Calculated properties

With DFT-r2SCAN, we obtain for L12 YPt3 (space group Pm-3m) (+2% biaxial strain in the (001) plane, other dimensions held) a resistivity times mean free path, ρλ (in the basal plane) of 11.44 10⁻¹⁶ Ω m², a resistivity times mean free path, ρλ (along c) of 11.24 10⁻¹⁶ Ω m², an energy relative to the unstrained cell of 16.32 meV/atom and a mean in-plane stress, positive in tension of 7.278 GPa.